Computed values

[HSE06] amorphous InGaZnO4 containing an H_i defect, site average (remark: a learned potential made the glass; not checked against measurements; the RPA puts such levels lower in energy): depth of the (+1/-1) level below the conduction band edge with only the hydride included in charge state -1 = -0.90 eV